| crystal | system | method | remark | result |
|---|---|---|---|---|
| a-SiCN:H (21 at.% H, Si46N32C26H28) | one Xe atom | r2SCAN on r2SCAN+rVV10 geometries | not checked against measurements; the glass is a bond-switching model; in some cells counted from a lower form of the glass, or the gas only turns or shifts at the saddle | permeation energy barrier ΔE_perm (top of the easiest pathway through the glass, with the free gas as zero), median value for 5 cells 4.90 eV; migration barrier from the lowest-energy site to the highest saddle point on the most favorable path through the glass, median across 5 simulation cells 4.29 eV |
| borophosphosilicate glass with three B and two P to 14 Si (modelled as Si28B6P4O75) | one Xe atom, at one cell's bottleneck, in a ring of 7 Si, 1 B, 3 P and 11 O atoms, centred 2.22 Å from the nearest atom of the undisturbed glass, closest contact Xe to O 2.84 Å | r2SCAN+rVV10 | not checked against measurements; the glass is a bond-switching model | overall permeation barrier along the optimal minimum-energy path (MEP) through the glass, referenced to the isolated gas species 1.55 eV; diffusion activation energy E_D (maximum along the most favourable pathway through the glass, measured from the most stable site) 1.69 eV; ZPE correction to the activation energy of permeation 0.01 eV |
| amorphous Si4O5N2 | one Ne atom, at one cell's bottleneck, in a ring of 7 Si, 3 N and 4 O atoms, centred 2.17 Å from the nearest atom of the undisturbed glass, closest contact Ne to O 2.34 Å | r2SCAN on r2SCAN+rVV10 geometries | not checked against measurements; a learned potential made the glass; the top is approximate, as no saddle converged | overall permeation barrier along the optimal minimum-energy path (MEP) through the glass, referenced to the isolated gas species 0.87 eV; diffusion activation energy E_D (maximum along the most favourable pathway through the glass, measured from the most stable site) 0.91 eV |
| amorphous SiO2 | one Ar atom, at one cell's bottleneck, in a ring of 9 Si and 9 O atoms, centred 2.57 Å from the nearest atom of the undisturbed glass, closest contact Ar to O 2.78 Å | r2SCAN+rVV10 | not checked against measurements; a learned potential made the glass | overall permeation barrier along the optimal minimum-energy path (MEP) through the glass, referenced to the isolated gas species 0.15 eV; diffusion activation energy E_D (maximum along the most favourable pathway through the glass, measured from the most stable site) 0.40 eV; ZPE correction to the activation energy of permeation 0.02 eV |
| amorphous-phase HfSiO4 | one H2O molecule, at one cell's bottleneck, in a ring of 7 Si and 7 O atoms, centred 2.25 Å from the nearest atom of the undisturbed glass, closest contact H to O 2.01 Å | rev-vdW-DF2 on r2SCAN+rVV10 geometries | not checked against measurements; a learned potential made the glass; for the intact gas, which may also react with the glass; one of the path's saddles is unconfirmed, so the barrier may be too low; a lower path may be missing | overall permeation barrier along the optimal minimum-energy path (MEP) through the glass, referenced to the isolated gas species 0.15 eV; diffusion activation energy E_D (maximum along the most favourable pathway through the glass, measured from the most stable site) 1.28 eV |
| FSG dielectric (SiOF) with [F] = 7 at.% (Si36F8O68) | one N2 molecule, at one cell's bottleneck, in a ring of 9 Si and 9 O atoms, centred 1.68 Å from the nearest atom of the undisturbed glass, closest contact N to F 2.48 Å | r2SCAN+rVV10 | not checked against measurements; the glass is a bond-switching model | overall permeation barrier along the optimal minimum-energy path (MEP) through the glass, referenced to the isolated gas species 0.91 eV; diffusion activation energy E_D (maximum along the most favourable pathway through the glass, measured from the most stable site) 1.20 eV; ZPE correction to the activation energy of permeation 0.05 eV |
| amorphous-phase HfO2 | one N2 molecule | r2SCAN on r2SCAN+rVV10 geometries | not checked against measurements; a learned potential made the glass; for the intact gas, which may also react with the glass; in some cells the gas reacts beyond the saddle, or a lower path may be missing, or the gas is partly an ion, which semilocal DFT favours, or the gas only turns or shifts at the saddle | permeation energy barrier ΔE_perm (top of the easiest pathway through the glass, with the free gas as zero), median value for 5 cells 5.16 eV; migration barrier from the lowest-energy site to the highest saddle point on the most favorable path through the glass, median across 5 simulation cells 3.49 eV |
| amorphous-phase Al2SiO5 | one H2O molecule, at one cell's bottleneck, in a ring of 4 Al, 2 Si and 6 O atoms, centred 1.58 Å from the nearest atom of the undisturbed glass, closest contact H to O 1.35 Å | r2SCAN+rVV10 | not checked against measurements; a learned potential made the glass; for the intact gas, which may also react with the glass; a lower path may be missing | overall permeation barrier along the optimal minimum-energy path (MEP) through the glass, referenced to the isolated gas species 1.47 eV; diffusion activation energy E_D (maximum along the most favourable pathway through the glass, measured from the most stable site) 2.72 eV; ZPE correction to the activation energy of permeation 0.11 eV |